Calculated properties

Crystal	System	Theory	Remark	Result
the reaction RuO3(OH)* → RuO3* + OH* on Ru(10-11)	-	r2SCAN+rVV10//rev-vdW-DF2	the same calculation in rev-vdW-DF2 missed its lab check; a bond is so stretched that an adsorbate may be little more than its pieces	reaction barrier measured from the adsorbed reactant 0.52 eV
H transfer from adsorbed Mo(N(CH3)2)4 to the surface to form Mo(CH3NCH2)(N(CH3)2)3* + H* on Mo(110) already covered with 4.6 O atoms/nm²	lateral cell area: 1.75 nm²	rev-vdW-DF2	this method missed its lab check on clean surfaces' barriers	reaction barrier measured from the adsorbed reactant 0.45 eV; transition-state energy referenced to the vapor-phase reactant -3.14 eV; change in transition-state energy from the clean surface, with both energies relative to the gas 0.48 eV
decomposition of adsorbed CH2C(O)CHNC to adsorbed CH2C(CH)O and adsorbed CN on the Cu(111) surface	-	r2SCAN+rVV10//rev-vdW-DF2	the same calculation in rev-vdW-DF2 missed its lab check	reaction barrier measured from the adsorbed reactant 1.31 eV
Rh(111): CCCC* → 2 C2*	-	r2SCAN+rVV10//rev-vdW-DF2	the same calculation in rev-vdW-DF2 missed its lab check; the slab's lower magnetic state isn't used	reaction barrier measured from the adsorbed reactant 1.56 eV
the reaction AlCl3* → AlCl2* + Cl* on W(110)	-	RPBE//rev-vdW-DF2	it probably has a faster way to split	reaction barrier measured from the adsorbed reactant 0.16 eV; transition-state energy referenced to the vapor-phase reactant -1.26 eV
elementary step HCOOH* + * → HCOO* + H* on Co(0001)	-	RPBE//rev-vdW-DF2	-	reaction barrier measured from the adsorbed reactant 0.47 eV; transition-state energy referenced to the vapor-phase reactant 0.43 eV
splitting of surface-bound MoO(NH3)Cl into surface-bound MoO(NH3) and one chlorine adatom on the (001) face of beta-Mo2N terminated by molybdenum and nitrogen	-	rev-vdW-DF2	this method missed its lab check	reaction barrier measured from the adsorbed reactant 0.72 eV
NH2NH* → NHNH* + H* on Ir(111) precovered with 13.6 F/nm²	lateral cell area: 1.03 nm²	optB88-vdW//rev-vdW-DF2	the same calculation in rev-vdW-DF2 missed its lab check on clean surfaces' barriers; the barrier may be too high, as the path starts above the reactants' lowest state	reaction barrier measured from the adsorbed reactant 1.29 eV; Ea of the reverse step, with the products adsorbed apart as the reference 0.92 eV; change in transition-state energy from the clean surface, with both energies relative to the gas -1.20 eV
the reaction Cu(acac)2* → Cu(acac)* + acac* on Al-terminated θ-CuAl2(001) precovered with 3.8 CH3 per nm²	1.83 nm² cell, acac: acetylacetonate	RPBE//rev-vdW-DF2	the surface itself rearranges; it may split as it lands; the barrier may be far too high, as the path may not begin at the reactant's lowest pose; the layer rearranges into a higher form than its reference, and a lower one may exist; the search may have missed a lower arrangement of the layer; an earlier saddle may be higher	reaction barrier measured from the adsorbed reactant 0.49 eV
iodine loss from adsorbed SiHI2 (SiHI2* → SiHI* + I*) on the Mo/Si-terminated (110) slab of tetragonal MoSi2	-	optB88-vdW//rev-vdW-DF2	the same calculation in rev-vdW-DF2 missed its lab check	reaction barrier measured from the adsorbed reactant 0.19 eV
reaction AlH2(Cp)* → AlH(Cp)* + H* on Al-terminated RuAl(100)	-	RPBE//rev-vdW-DF2	the saddle has no imaginary mode on a rigid slab	reaction barrier measured from the adsorbed reactant 0.92 eV; transition-state energy referenced to the vapor-phase reactant -0.68 eV
the reaction Ta(N(CH3)2)2(NH)* → Ta(HN(CH3)2)(N(CH3)2)N* on N-terminated ε-TaN(10-11)	-	RPBE//rev-vdW-DF2	-	reaction barrier measured from the adsorbed reactant 1.53 eV